Formula; Symmetry; System; Method; Remark; Result
m-hafnium dioxide; -; fluorine–tin complex (F_O–Sn_Hf), charge 0, spin 1/2, on the O site with 3 Hf at a mean 2.08 Å, about C1 symmetry, nucleus: O with 3 Hf at 2.13 to 2.21 Å and 1 Sn at 2.21 Å, 2.21 Å from the atom with the most spin; HSE06; this charge is never the stable one; "isotropic hyperfine parameter a for ¹⁷O -94.7 MHz; A_dip(¹⁷O) (A∥ = A_iso + 2A_dip) -12.9 MHz; ¹⁷O quadrupole coupling constant -1.23 MHz; quadrupolar asymmetry parameter ηQ 0.33; atomic spin population (Voronoi partitioning) 0.092 electrons; integrated s spin density inside the atomic PAW sphere 0.011 electrons"
cubic boron monoarsenide; F-43m, #216; vanadium replacing boron, ground-state structure at each charge state q; HSE06; "a charge isn't stable at this strain; not checked against measurements"; thermodynamic transition level 0/-1 above the valence band edge for +2% biaxial strain on (001), in the most stable defect orientation 1.523 eV